A neutral O monovacancy in barium cobalt niobate (P-3m1) was studied in r2SCAN, where its ΔM_tot per vacancy equals 0.16 Bohr magnetons.

A neutral Zr monovacancy in magnesium zirconate (R3c) was studied in r2SCAN, where its ΔM_tot per vacancy equals 0.00 Bohr magnetons.